DFT results

At the DFT-r2SCAN level, the (001) Bi3Ga4Sb surface (I-42m, tetragonal) shows a surface energy of 0.56 J/m².
At the DFT-r2SCAN level, the (100) surface of LaPdBi (F-43m) (remark: may be polar) shows a surface energy of 0.85 J/m².
According to DFT-r2SCAN, the (11-26) PdAg2O3 surface (R32, rhombohedral) (remark: perhaps lowered by a distortion) has a surface energy of 0.76 J/m².
According to DFT-r2SCAN, the (100) RuLa3N4S surface (Pnma, orthorhombic) (remark: may be polar) has a surface energy of 0.96 J/m².
At the r2SCAN+rVV10 level, the (10-1) TiNa2Se3 surface (C2/m, monoclinic) shows a surface energy of 0.34 J/m².
According to r2SCAN+rVV10, the (10-11) In3Ac surface (P63/mmc, hexagonal) has a surface energy of 0.96 J/m².
According to r2SCAN+rVV10, the (10-13) surface of NbMo2Tc3 (P-3m1) has a surface energy of 3.20 J/m².
According to DFT-r2SCAN, the (101) Pt2Mo-type Ni2Mo surface (NM calculation) has a surface energy of 2.47 J/m².
At the r2SCAN+rVV10 level, the (211) PtBiSe surface (P213, cubic) shows a surface energy of 0.81 J/m².
According to r2SCAN+rVV10, the (102) surface of Hg2PoSe (I-42d) (remark: perhaps lowered by a distortion) has a surface energy of 0.25 J/m².
According to DFT-r2SCAN, the (201) Si15As11 surface (P2/m, monoclinic) (remark: may be polar) has a surface energy of 0.28 J/m².
At the DFT-r2SCAN level, the (11-20) surface of Mn4GeSi3 (R3) shows a surface energy of 1.56 J/m².
According to r2SCAN+rVV10, the (0001) Cu3PO4 surface (P-3m1, trigonal) has a surface energy of 0.36 J/m².
At the r2SCAN+rVV10 level, the (210) IrAsTe surface (P213, cubic) (remark: may be polar) shows a surface energy of 1.72 J/m².
At the r2SCAN+rVV10 level, the (12-30) surface of Zn(NO2)F3 (P63/m) (remark: perhaps lowered by a distortion) shows a surface energy of 0.32 J/m².
According to r2SCAN+rVV10, the (210) BiNdBr surface (P4/nmm, tetragonal) has a surface energy of 0.45 J/m².
At the DFT-r2SCAN level, the (110) Ga2ZnIr2RuGe2 surface (Pnna, orthorhombic) shows a surface energy of 1.75 J/m².
According to DFT-r2SCAN, the (102) surface of TaReB (Pmma) has a surface energy of 3.67 J/m².
According to DFT-r2SCAN, the (0001) surface of B9C2N9 (R3m) has a surface energy of 3.30 J/m².
At the DFT-r2SCAN level, the (104) Rh2CaAs2 surface (I4/mmm, tetragonal) shows a surface energy of 0.61 J/m².
According to r2SCAN+rVV10, the (211) Al4InAs5 surface (I-4, tetragonal) has a surface energy of 1.12 J/m².
According to r2SCAN+rVV10, the (102) BeSiN2 surface (P-42c, tetragonal) has a surface energy of 3.30 J/m².
At the DFT-r2SCAN level, the (100) GaAuTe2 surface (I-42d, tetragonal) (remark: perhaps lowered by a distortion) shows a surface energy of 0.22 J/m².
At the DFT-r2SCAN level, the (112) surface of Mg2SeS (P-4m2) shows a surface energy of 0.59 J/m².